With HISS, we obtain for a V_O + NH complex near the a-SiO₂/a-InGaZnO₄ interface (5.6 Å into the a-SiO₂ from interface 1) (remark: one site in one model; shallow levels aren't counted) a stable charge with the Fermi level at the VBM of amorphous InGaZnO4 of 2 e and a stable charge with the Fermi level at the CBM of amorphous InGaZnO4 of 0.00 e.

With HISS, we obtain for N on O's site with added F near the interface of amorphous Al2O3 on amorphous InGaZnO4 (0.2 Å into the amorphous InGaZnO4 from interface 1) (remark: one site in one model; shallow levels aren't counted; includes a wider rearrangement of the stack; its depth differs with its charge) a stable charge with the Fermi level at the VBM of amorphous InGaZnO4 of 4 e and a stable charge with the Fermi level at the CBM of amorphous InGaZnO4 of -2 e.